At the B3LYP-D4/C-PCM with no outer waters level, aqueous [Fe(NH3)6]²⁺ (octahedral, quintet) shows a shortest bond length from Fe to ammonia of 2.235 Å and a longest bond length from Fe to ammonia of 2.259 Å.